Simulation summary

| Formula | Case | Method | Electronic density of states near the Fermi level (within about 0.2 eV) [states/eV per atom] |
|---|---|---|---|
| YSi2 (yttrium disilicide) | film with its surfaces parallel to the (110) planes, about 8 Å thick | hybrid DFT (HSE06) | 0.367 |